At the r2SCAN with HSE06 band edges level, the As_Mg defect in MgZn3Se4 (space group P-43m, cubic) (alloy with ordered site occupancies) shows a 0–0 transition energy for hole capture starting from charge state 0 of 1.90 eV, a reorganization energy for hole capture by the q = 0 defect of 0.95 eV, a mean phonon energy of the q → q + 1 hole-capture transition with q = 0 of 13 meV, a Huang–Rhys factor S (lower bound, hole capture, q = 0) of 71.2, a classical energy barrier for hole capture by multiphonon emission at charge 0 of 0.24 eV and a 300 K emission peak width (FWHM) for capture of a VBM hole by the 0 charge state of 0.53 eV.

At the HSE06 level, the Mo_Zn defect in inverse spinel zinc orthostannate (space group P4122, tetragonal) (Wyckoff 4a site, 6-fold coordinated by O, mean neighbour distance 2.13 Å) (remark: a lower state may be missing) shows a zero-phonon line for electron capture in charge state +3 of 1.89 eV, a reorganisation energy λ for electron capture by a centre of charge +3 of 1.00 eV, a mean phonon energy of the q → q − 1 electron-capture transition with q = +3 of 76 meV, a S (Huang–Rhys, lower bound) for e⁻ capture at q = +3 of 13.2, a classical electron capture barrier ΔE_b (initial charge +3) of 0.20 eV and a luminescence band maximum for radiative capture of an electron by the defect with charge +3 of 0.88 eV.

At the HSE06 level, the Rh_Ba defect in tetragonal perovskite barium titanate (remark: the perfect host is probably unstable at 0 K) shows a 0–0 transition energy for hole capture starting from charge state 0 of 1.86 eV, a reorganization energy for hole capture by the q = 0 defect of 1.79 eV, a mean phonon energy of the q → q + 1 hole-capture transition with q = 0 of 42 meV and a classical energy barrier for hole capture by multiphonon emission at charge 0 of 0.00 eV.

At the DD-RSH-CAM level, the Ba_Ga defect in Ga7AlAs8 (space group F-43m, cubic) (ordered alloy, 24g site, 4 As neighbours at a mean 2.46 Å) (remark: this method missed its lab check on levels) shows a zero-phonon line for electron capture in charge state 0 of 0.95 eV, a reorganisation energy λ for electron capture by a centre of charge 0 of 0.33 eV, a mean phonon energy of the q → q − 1 electron-capture transition with q = 0 of 16 meV, a S (Huang–Rhys, lower bound) for e⁻ capture at q = 0 of 20.8, a classical electron capture barrier ΔE_b (initial charge 0) of 0.29 eV and a luminescence band maximum for radiative capture of an electron by the defect with charge 0 of 0.62 eV.

According to DD-RSH-CAM, the Sn_Al defect in InAl3As4 (space group P-43m, cubic) (alloy with ordered site occupancies) (remark: a lower state may be missing; a charge may not be stable; this method missed its lab check on levels) has a 0–0 transition energy for hole capture starting from charge state 0 of 2.01 eV, a reorganization energy for hole capture by the q = 0 defect of 0.21 eV, a mean phonon energy of the q → q + 1 hole-capture transition with q = 0 of 28 meV, a Huang–Rhys factor S (lower bound, hole capture, q = 0) of 7.3, a classical energy barrier for hole capture by multiphonon emission at charge 0 of 3.92 eV and a luminescence band maximum for radiative capture of a hole by the defect with charge 0 of 1.80 eV.

At the DD-RSH-CAM level, the Ir_Nb defect in B-niobium pentoxide shows a zero-phonon line for electron capture in charge state +1 of 2.78 eV, a reorganisation energy λ for electron capture by a centre of charge +1 of 0.92 eV, a mean phonon energy of the q → q − 1 electron-capture transition with q = +1 of 78 meV, a S (Huang–Rhys, lower bound) for e⁻ capture at q = +1 of 11.7, a classical electron capture barrier ΔE_b (initial charge +1) of 0.95 eV and a luminescence band maximum for radiative capture of an electron by the defect with charge +1 of 1.86 eV.

At the r2SCAN with HSE06 band edges level, the Na_Ga defect in luzonite Ga3AlAs4 (space group P-43m, cubic) (alloy with ordered site occupancies) shows a zero-phonon line for electron capture in charge state -1 of 1.01 eV, a reorganisation energy λ for electron capture by a centre of charge -1 of 0.21 eV, a mean phonon energy of the q → q − 1 electron-capture transition with q = -1 of 21 meV, a S (Huang–Rhys, lower bound) for e⁻ capture at q = -1 of 9.8, a classical electron capture barrier ΔE_b (initial charge -1) of 0.78 eV and a FWHM at 300 K of the luminescence from electron capture by a centre of charge -1 of 0.25 eV.

According to r2SCAN with HSE06 band edges, the Ag_i defect in HZO (HfZrO4) (space group P-1, triclinic) (alloy with ordered site occupancies) (remark: a lower state may be missing; the carriers may be the host's own) has a zero-phonon line for electron capture in charge state +2 of 3.75 eV, a reorganisation energy λ for electron capture by a centre of charge +2 of 1.30 eV, a mean phonon energy of the q → q − 1 electron-capture transition with q = +2 of 55 meV, a classical electron capture barrier ΔE_b (initial charge +2) of 1.15 eV and a FWHM at 300 K of the luminescence from electron capture by a centre of charge +2 of 0.71 eV.